Computed values

| compound | space group | case | functional | remark | result | experiment |
|---|---|---|---|---|---|---|
| Li<sub>4</sub>Cs<sub>2</sub>PSb | #25 | - | r²SCAN+D4 | - | lowest optical phonon at the zone centre (negative if imaginary) 27.90 cm⁻¹ | - |
| AlGaAs<sub>2</sub> | #156 | biaxially strained by +1% in the (0001) plane | DFT-PBEsol | doubtful: two programs disagree under PBEsol | lattice thermal conductivity along the c axis at 300 K 29.47 W/(m K) | unstrained Al0.5Ga0.5As (alloy, F-43m): thermal conductivity = 11 W/(m K) (alloy) |
| zirconium disulfide | #166 | biaxially strained by -3% in the (0001) plane | MACE-MPA-0+D3(BJ) (machine-learned potential) | - | volume 21.7 Å³ per atom | - |
| InGa3Al2N6 | P3m1 | - | PET-OMat-S (machine-learned potential) | - | bulk modulus 164 GPa | - |
| Ba2P | Fm-3m | - | PET-OMat-S (machine-learned potential) | without LO-TO splitting | top optical phonon 169 cm⁻¹ | - |
| calcium carbide-II | #15 | - | DFT (r2SCAN) | - | mean distance from the Ca site to its 10 nearest neighbours 2.790 Å | - |
| RhIrMo<sub>2</sub> | #123 | biaxially strained by +2.4% in the (001) plane | optB88-vdW | - | volume 15.4 Å³ per atom | - |
| SnWMoS6 | Cm | - | MACE-MPA-0+D3(BJ) (machine-learned potential) | - | shear modulus (Hill average) 31.93 GPa; Young's modulus (Hill average) 78.82 GPa; Poisson's ratio (Hill average) 0.234 | - |
| ordered GaTe0.25Se0.25S0.5 | Cm | biaxial ε∥ = +1%, (100) plane | rVV10 | - | lowest optical phonon at the zone centre (negative if imaginary) 55.52 cm⁻¹ | - |
| Ti6CSb | R-3 | - | r²SCAN+rVV10 | - | energy of formation -0.49 eV per atom | - |
| ScGa2AlN4 | Amm2 | +0.75% uniaxial strain along [100] | GW (G0W0@r²SCAN) | - | calculated band gap 3.69 eV | - |
| ZnPbSe<sub>2</sub> | #8 | lattice parameters set to CdZnSe<sub>2</sub> values | DSH | - | calculated band gap 2.04 eV | - |
| Ca2MgPAs | Cmc21 | +1.6% biaxial strain in the (010) plane | DFT-PBEsol | without LO-TO splitting | top optical phonon 340 cm⁻¹ | - |
| ZrLiKF<sub>6</sub> | #149 | - | r²SCAN+D3(BJ)-ATM | - | static permittivity 5.8 | - |
| La<sub>2</sub>CdSiO<sub>6</sub> | #148 | lattice parameters set to MgLa<sub>2</sub>SiO<sub>6</sub> values | DFT-PBEsol | - | static permittivity 21.7 | - |
| Al<sub>2</sub>Fe | #69 | - | HISS | - | density of states within about 0.4 eV of the Fermi level 0.189 states/eV per atom; largest spin moment on one atom 2.646 μB | - |
| SnHf<sub>2</sub>Sb<sub>3</sub> | #115 | (100) plane strained biaxially by +2.25%, remaining dimensions unchanged | hybrid DFT (HSE06) | - | calculated band gap 0.00 eV | - |
| Cu<sub>2</sub>EuSrAs<sub>2</sub> | #164 | - | DFT-PBEsol | - | transverse speed of sound in a polycrystal 2.614 km/s; elastic Debye temperature 313.1 K | - |
| Al<sub>2</sub>NiTi | #63 | - | PET-OMat-S (machine-learned potential) | - | bulk modulus 130 GPa | - |
| AlRuTa<sub>2</sub>N<sub>2</sub> | #129 | - | DFT-PBEsol | - | lowest optical phonon at the zone centre (negative if imaginary) 39.59 cm⁻¹ | - |
| Au<sub>2</sub>Cs<sub>4</sub>SbP | #38 | - | DFT (r2SCAN) | without LO-TO splitting | top optical phonon 300 cm⁻¹ | - |
| Ca2Pb | Fm-3m | - | DFT-PBEsol | - | lowest optical phonon at the zone centre (negative if imaginary) 127.3 cm⁻¹; mean lattice thermal conductivity at 300 K 3.768 W/(m K); mean lattice thermal conductivity at 300 K with a single isotope of each element 3.810 W/(m K) | - |
| SnHfO<sub>4</sub> | #141 | - | PET-MAD-S 1.6 (machine-learned potential) | - | lowest optical phonon at the zone centre (negative if imaginary) 76.17 cm⁻¹ | - |
| CdIn2S4 | I4/m | - | hybrid DFT (HSE06) | - | calculated band gap 2.43 eV | CdIn2S4 (spinel, Fd-3m): band gap = 2.2 eV (298 K, indirect) |